DFT results

HfO2 (amorphous, 6.7 surface F per nm²), reaction MoF6 → MoF5* + F* (with one of the surface's O pulled off it and onto the Mo in the product's settled form), A = 1.19 nm², P = 10 Pa by transition-state theory on r2SCAN+rVV10 (remark: this method missed its lab check on sticking probabilities; includes a rearrangement of the surface; one patch of a glass that a learned potential made; the slab has a lower form) → Arrhenius activation energy of the reaction from the adsorbed state (250 °C) 0.12 eV, log10 of the prefactor of the reaction from the adsorbed state in s⁻¹ (250 °C) 13.2, log10 of the rate constant of the reaction from the adsorbed state in s⁻¹ (250 °C) 12.0, log10 of the forward rate per site in s⁻¹, ignoring the reverse reaction (250 °C) 4.2
Ta substituting for Ru at the Σ5 (310)[001] symmetric tilt grain boundary in RuAl with the CsCl structure, areal solute density 1/0.84 nm⁻² by RPBE (remark: not checked against measurements) → segregation energy from a substitutional site in bulk RuAl (negative if bound) (most stable site) -1.31 eV
CH2NH2* → CHNH2* + H* on Si-terminated HfSi(210) (b < c < a) by rev-vdW-DF2 → C-H distance in the transition state (breaking bond) 1.68 Å, magnitude of the transition state's imaginary frequency (rigid slab) 1048 cm-1, net Bader charge on the adsorbate in the transition state -1.00 e, zero-point correction to the forward barrier -0.17 eV
isolated neutral Al–Cu atom pair, b = 0 trajectory on the lowest electronic state found, as a function of relative translational energy by scalar-relativistic LDA (remark: not checked against measurements) → distance of closest approach (at 1 eV) 1.610 Å, distance of closest approach (at 3 eV) 1.522 Å, distance of closest approach (at 10 eV) 1.341 Å, distance of closest approach (at 30 eV) 1.115 Å, distance of closest approach (at 100 eV) 0.874 Å, distance of closest approach (at 300 eV) 0.668 Å
symmetric Σ13(431) grain boundary in FCC Ag with tilt axis [-111] by r2SCAN + Landauer transport (remark: this method missed its lab check) → specific resistance 0.135 fΩ m², mean electron reflection probability 10.8 %, Landauer conductance per area 0.7982 ×10¹⁵ S/m²
unpassivated, adsorbate-free Si(001) surface, 2×1, reaction SiH3CH3(g) → SiH2CH3* + H* (dissociative adsorption) at neighbouring atoms of two dimers in one row (bare Si and bare Si), 2.36 nm² supercell by transition-state theory on RPBE//r2SCAN+rVV10 (remark: r2SCAN+rVV10 missed its lab check on barriers; a state with two lone dangling bonds may have a lower, spin-polarized form) → log10 of the rate of crossing the barrier in s⁻¹ (from the gas at 1 Torr, per free site, 400 °C) -1.5, log10 of the rate of crossing the barrier in s⁻¹ (from the gas at 1 Torr, per free site, 600 °C) -0.6, log10 of the rate of crossing the barrier in s⁻¹ (from the gas at 1 Torr, per free site, 800 °C) -0.1, log10 of the rate of crossing the barrier in s⁻¹ (from the gas at 1 Torr, per free site, 1000 °C) 0.3
SiI3* -> SiI2* + I* on δ-Ni2Si(100) with Ni termination, in the b < a < c setting by RPBE//rev-vdW-DF2 (remark: not checked against measurements; a bond is so stretched that an adsorbate may be little more than its pieces) → reaction energy (each species adsorbed separately) -0.58 eV
low-density a-InGaZnO4 model with ρ = 5.53 g·cm⁻³, Ga atom (bonded to 4 O; 3.14 Å from the defect) at an O vacancy holding two H (charge +2; as one H on metal and a hydroxyl; the missing O was bonded to 1 In and 2 Ga; nearest metals Ga at 1.7 Å, In at 2.2 Å, Ga at 2.5 Å, Zn at 3.0 Å and Ga at 3.5 Å) by HSE06 on r2SCAN geometries (remark: such values missed their lab check; a learned potential made the glass) → quadrupole coupling C_Q of ⁷¹Ga -13.6 MHz
an isolated pair of neutral Se and In atoms, lowest electronic state found, spin-unrestricted by scalar-relativistic r2SCAN (remark: the basis may hold a barely bound electron too tightly) → expectation value of S² (0.4 Å apart) 0.98
hydroxylated β-Ga2O3(010) with a terminal-OH coverage of 5.8 per nm² and a bridging-OH coverage of 5.8 per nm², reaction O-H* + HfCl4 → O-HfCl3* + HCl (first ligand exchange), 1.37 nm² supercell by rev-vdW-DF2//r2SCAN+rVV10 (remark: not checked against measurements) → adsorption energy before reaction (negative if bound) -2.18 eV, reaction energy (from the separated reactants to the separated products) -0.54 eV, reaction energy (from the separated reactants to the separated products, at the best site found) -1.66 eV, reaction energy (from the separated reactants to the adsorbed products, before desorption) -0.67 eV, desorption energy of the gaseous product 0.13 eV
zinc-blende GeSi, zinc atom occupying a germanium lattice site, ordered host, defect in charge state -2 by r²SCAN → displacement of Zn from the lattice site 0.00 Å
C at the symmetric Σ9 (221)[1-10] tilt GB in Ir (fcc), segregant areal density 1.13 nm^-2 by GGA-PBEsol (remark: the same calculation in r2SCAN missed its lab check) → segregation energy from its most stable site in bulk Ir (negative if bound) (most stable site) -1.71 eV
bilayer of GaSe-type Ga2SSe (Se-Ga-Ga-S from the bottom) on H-MoTe2 in AbA AbbA stacking, stacking order: bottom → top, anions: uppercase, in-plane lattices: strained to match by optB86b-vdW (remark: not checked against measurements) → electrostatic potential step (vacuum above minus below) -252.3 mV
Al3Ti (No. 139), magnesium atom occupying an aluminum lattice site, lowest-energy inequivalent site by r²SCAN (remark: not checked against measurements) → solution energy (against bulk Mg and bulk Al) 1.06 eV
gaseous Co(allyl), name: (allyl)cobalt by ωB97M-V//ωB97X-D3(BJ) (remark: not checked against measurements) → vertical electron affinity 0.58 eV
F atom elimination from gaseous CF3CH=CF2 upon electron capture to leave the CF2CHCF2⁻ anion, parent molecule: 1,1,3,3,3-pentafluoropropene by ωB97M-V//ωB97X-D3(BJ) (remark: not checked against measurements) → thermochemical threshold energy at 0 K 4.06 eV